{"compound": "H interstitial in amorphous InGaZnO4", "system": "168-atom model no. 2, EF = E_CBM, chemical potential from ½H2", "method": "HSE06 (relaxed in HSE06)", "remark": "a learned potential made the glass; the activation energy is too high, to judge by measurements", "sum of the lowest formation energy and the long-range migration barrier, charge +1 [eV]": 0.30}
{"compound": "H at an interstitial site in amorphous In-Ga-Zn oxide (In:Ga:Zn = 1:1:2 at. ratio)", "system": "162-atom model no. 2, EF = E_CBM, chemical potential from ½H2", "method": "HISS", "remark": "a learned potential made the glass; the activation energy is too high, to judge by measurements", "sum of the lowest formation energy and the long-range migration barrier, charge +1 [eV]": 0.81}